Computed values

Formula & Space group & System & Functional & Remark & Ionisation energy [eV] & measured \\
\hline
monoclinic As$_{2}$Se$_{3}$ & C2/m & 2D sheet, 2L & DFT-LDA & - & 5.39 & - \\
orthorhombic Pb$_{3}$Se$_{2}$Te (100) & Immm & 4.5 Å thin film & PW91 & - & 4.52 & - \\
HfTiO4 & I-4m2 & (100) surface, 3.9 Å film & PBEsol+U & - & 7.19 & - \\
Hg3Zn2Se2Te3 & R3m & (11-20) surface, 4.5 Å film & DFT-LDA & - & 5.59 & - \\
rhombohedral Cs$_{2}$O (11$\bar{2}$0) & R$\bar{3}$m & 12.8 Å thin film & PBE+D3(BJ) & - & 2.06 & - \\
AlGa$_{3}$Te$_{2}$SeS & - & 2D sheet & revPBE+D3 & doubtful & 4.64 & - \\
NaCl-type RbBr (001) & - & 13.6 Å thin film & HSE & - & 6.61 & - \\
alpha-SnO & P4/nmm & 2D sheet, 3L & PBE+D3(BJ) & - & 4.28 & SnO (P4/nmm): ionisation energy = 4.65 eV (film, p-type, measured in air, photoelectron spectroscopy in air) \\
rock salt MgSe (110) & - & 9.7 Å thin film & HSE & - & 5.34 & - \\
lautite (CuAsS) & - & (010)-oriented surface, 5.6 Å thin film & GGA-PBE & - & 4.82 & - \\
Si$_{2}$Ge$_{2}$H & - & 2D sheet, Br-terminated in place of the outermost H & HSE06@PBE & - & 5.50 & - \\
wolframite-type ScTaO$_{4}$ (010) & P2/c & 11.4 Å thin film & r²SCAN+rVV10 & - & 7.35 & - \\
rhombohedral perovskite CsGeCl$_{3}$ (11$\bar{2}$0) & - & 11.6 Å thin film & GGA-PBE & - & 5.81 & - \\
rock salt CsI (110) & - & 8.1 Å thin film & HSE06@PBE & - & 5.66 & CsI (Pm-3m): ionisation energy = 6.45 eV (photoelectric threshold) \\
trigonal SnGe (11$\bar{2}$0) & P3m1 & H-capped slab of thickness 8.6 Å & r²SCAN & - & 4.61 & - \\
α-Sn (111) & Fd$\bar{3}$m & H-capped slab of thickness 3.8 Å & PBEsol+D3 & - & 4.81 & - \\
rhombohedral SnGeSTe (11$\bar{2}$0) & R3m & 8.3 Å thin film & HSE06@PBE & - & 4.85 & - \\
orthorhombic SiP$_{2}$ & Pbam & 2D sheet, 2L & DFT-LDA & - & 5.70 & - \\
rhombohedral Sb$_{2}$SeTe$_{2}$ & R3m & 2D sheet, 1-layer slab & HSE03 & doubtful & 5.62 & - \\
HfSe2 & - & sheet & GGA-PBEsol & - & 5.46 & - \\
GeSe & - & sheet & GGA-PBE & - & 4.58 & - \\
rhombohedral Ga$_{5}$As$_{2}$Sb$_{3}$ (11$\bar{2}$0) & R3m & 6.4 Å thin film & GGA-PBE & - & 4.76 & - \\
SrCaSi & Pnma & (001) surface, 18.0 Å film & HSE06@PBE & - & 2.66 & - \\
chalcopyrite CdGeAs$_{2}$ (110) & - & 8.4 Å thin film & GGA-PBEsol & - & 4.99 & - \\